PtNiSi2(011) surface (P21/m), no spin | r2SCAN | E_surf: 1.46 J/m²
LiGe3AsTe5(001) surface (Cm) | r²SCAN+rVV10 | E_surf: 0.33 J/m²
SnLaSe3(012) surface (P21/c) | r²SCAN+rVV10 | E_surf: 0.44 J/m²
Al4Ce3Si6(10-12) surface (P-3m1) | r2SCAN | E_surf: 0.87 J/m²
AlGaZnS4(102) surface (I-4) | r2SCAN | E_surf: 0.71 J/m²
YRbO2(10-17) surface (R-3m) | r2SCAN | E_surf: 0.65 J/m²
NaMgF3 (Pnma), (010) surface | r²SCAN+rVV10 | E_surf: 0.78 J/m²
LuLiF4(101) surface (I41/a) | r2SCAN | E_surf: 0.72 J/m²